Computed values

r2SCAN meta-GGA run on BaWC2 in Pnma finished: net magnetization = 0.00 μB per atom
r2SCAN+rVV10 run on Ba8AgP5 in P1 finished: net magnetization = 0.00 μB per atom
r2SCAN meta-GGA run on Ti3N5 in P4/mmm finished: net magnetization = 0.00 μB per atom
r2SCAN meta-GGA run on BaAl3 in P63/mmc finished: net magnetization = 0.00 μB per atom
r2SCAN meta-GGA run on CaAl3C3 in P63/mmc (remark: the magnetic order is undecided) finished: net magnetization = 0.08 μB per atom
r2SCAN meta-GGA run on Mg6ZnC3 in Ia-3 finished: net magnetization = 0.00 μB per atom
r2SCAN+rVV10 run on Sn2TeI2 in R-3m finished: net magnetization = 0.00 μB per atom
r2SCAN meta-GGA run on LiAg2AsTeS3 in Pmn21 finished: net magnetization = 0.00 μB per atom
r2SCAN meta-GGA run on PdPtZn2 in P4/mmm finished: net magnetization = 0.00 μB per atom
r2SCAN meta-GGA run on Zn2AlPN4 in I-4 finished: net magnetization = 0.00 μB per atom
r2SCAN+rVV10 run on Bi13As2 in C2/m finished: net magnetization = 0.00 μB per atom
r2SCAN meta-GGA run on YCu2Ge2 in I4/mmm finished: net magnetization = 0.00 μB per atom
r2SCAN meta-GGA run on β-bismuth(III) arsenate finished: net magnetization = 0.00 μB per atom
r2SCAN meta-GGA run on Pb3Cd2O8 in P63mc finished: net magnetization = 0.00 μB per atom
r2SCAN meta-GGA run on Li2Ni6RhH9 in P-3m1 finished: net magnetization = 0.00 μB per atom
r2SCAN+D4 run on ZrPo2Te3 in Cmcm finished: net magnetization = 0.00 μB per atom